First-principles data

1. beta-Si3N4 (P63/m), Si-site Hf (Hf_Si), most stable geometry for each charge state: r2SCAN (remark: not checked against measurements) relaxation volume (charge -1, Fermi level at the valence band top) 13.8 Å³, relaxation volume (charge -1, Fermi level at the conduction band bottom) 11.5 Å³
2. orthorhombic TiSi2 (Fddd), Ti antisite on the Si site (Ti_Si), a < b < c: r2SCAN relaxation volume (96-site supercell) 6.5 Å³, Bader charge of the antisite Ti atom 1.00 e
3. monoclinic HfO2 (P21/c), Hf-site Li (Li_Hf), most stable geometry for each charge state: HSE06 (remark: not checked against measurements) relaxation volume (charge -1, Fermi level at the valence band top) 1.1 Å³, relaxation volume (charge -1, Fermi level at the conduction band bottom) 1.0 Å³, slope of the formation energy with tensile biaxial strain in the (001) plane (charge -1, Fermi level at the valence band top) -30 meV/%, slope of the formation energy with tensile strain under uniaxial stress along [100] (charge -1, Fermi level at the valence band top) -83 meV/%
4. α-Ti (P63/mmc), Cr substitutional (Cr_Ti): RPBE (remark: the same calculation in PBEsol missed its lab check) relaxation volume -3.5 Å³, slope of the formation energy with tensile biaxial strain in the (001) plane 19 meV/%, slope of the formation energy with tensile strain under uniaxial stress along [100] 6 meV/%
5. tetragonal LaSi2 (I41/amd), Si interstitial (Si_i), lowest-energy non-dumbbell interstitial found, in an open site: r2SCAN relaxation volume (96-site supercell) 23.9 Å³, Bader charge of the interstitial Si atom -0.61 e
6. diamond cubic Si, pair made of a B substitutional and a Ga substitutional (B_Si–Ga_Si), most stable geometry for each charge state: HSEsol relaxation volume (charge -1, Fermi level at the valence band top) -13.4 Å³, relaxation volume (charge -1, Fermi level at the conduction band bottom) -10.6 Å³, slope of the formation energy with tensile biaxial strain in the (001) plane (charge -1, Fermi level at the valence band top) 104 meV/%, slope of the formation energy with tensile strain under uniaxial stress along [110] (charge -1, Fermi level at the valence band top, minimum over orientations) 28 meV/%, slope of the formation energy with tensile strain under uniaxial stress along [110] (charge -1, Fermi level at the valence band top, maximum over orientations) 68 meV/%
7. 4H-SiC (P63mc), pair made of Si-site As and a F interstitial defect (As_Si–F_i), most stable geometry for each charge state: r2SCAN (remark: not checked against measurements) relaxation volume (charge 0) 10.8 Å³, slope of the formation energy with tensile biaxial strain in the (001) plane (charge 0) -267 meV/%, slope of the formation energy with tensile strain under uniaxial stress along [100] (charge 0, minimum over orientations) -111 meV/%, slope of the formation energy with tensile strain under uniaxial stress along [100] (charge 0, maximum over orientations) -99 meV/%
8. tetragonal TaAl3 (I4/mmm), Al antisite on the Ta site (Al_Ta), D0_22 structure: r2SCAN relaxation volume (256-site supercell) 3.6 Å³, distance from the defect atom to the nearest Al atom 2.74 Å, Bader charge of the Al defect atom 0.07 e
9. zinc-blende GaAs, arsenic–gallium divacancy (V_As–V_Ga), most stable geometry for each charge state: DD-r2SCAN relaxation volume (charge +1, Fermi level at the valence band top) 3.7 Å³, relaxation volume (charge +1, Fermi level at the conduction band bottom) 22.0 Å³, slope of the formation energy with tensile biaxial strain in the (001) plane (charge +1, Fermi level at the valence band top, minimum over orientations) -54 meV/%, slope of the formation energy with tensile biaxial strain in the (001) plane (charge +1, Fermi level at the valence band top, maximum over orientations) -3 meV/%, slope of the formation energy with tensile strain under uniaxial stress along [110] (charge +1, Fermi level at the valence band top, minimum over orientations) -48 meV/%, slope of the formation energy with tensile strain under uniaxial stress along [110] (charge +1, Fermi level at the valence band top, maximum over orientations) 7 meV/%
10. rutile GeO2, Ge-site As (As_Ge), most stable geometry for each charge state: r2SCAN (remark: not checked against measurements) relaxation volume (charge -1, Fermi level at the valence band top) 11.3 Å³, relaxation volume (charge -1, Fermi level at the conduction band bottom) 3.0 Å³, slope of the formation energy with tensile biaxial strain in the (001) plane (charge -1, Fermi level at the valence band top) -176 meV/%, slope of the formation energy with tensile strain under uniaxial stress along [100] (charge -1, Fermi level at the valence band top) -46 meV/%
11. α-quartz SiO2 (P3221), O interstitial (O_i), most stable geometry for each charge state: r2SCAN (remark: not checked against measurements) relaxation volume (charge 0) 15.8 Å³, slope of the formation energy with tensile biaxial strain in the (001) plane (charge 0) -36 meV/%, slope of the formation energy with tensile strain under uniaxial stress along [100] (charge 0, minimum over orientations) -16 meV/%, slope of the formation energy with tensile strain under uniaxial stress along [100] (charge 0, maximum over orientations) -13 meV/%
12. fluorite-type CoSi2 (Fm-3m), Fe on Co's site: PBEsol (remark: not checked against measurements) relaxation volume 0.6 Å³, slope of the formation energy with tensile biaxial strain in the (001) plane -6 meV/%, slope of the formation energy with tensile strain under uniaxial stress along [100] -2 meV/%